Computed values

Compound, System, Method, Remark, Total desorption energy of both gaseous products [eV]
amorphous SiO2 with an OH coverage of 4.1 nm⁻², "etch step (*O)SiF3 + HF(g) + NH3(g) → *OH + NH3(g) + SiF4(g) (HF breaking the last Si-O back bond, with NH3 as the proton's relay; once the site has reacted with 1 HF), Si site, starting bonds (Å): F 1.56, F 1.57, F 1.57, O 1.59, cell 1.45 nm²", ωB97M-V//r²SCAN+rVV10 with a CCSD(T) cluster correction, "not checked against measurements; a better way to the gas may need less; one patch of a glass that a learned potential made; one site of one small amorphous model; the product is barely a minimum; the surface is metastable, as it has a lower form", 0.99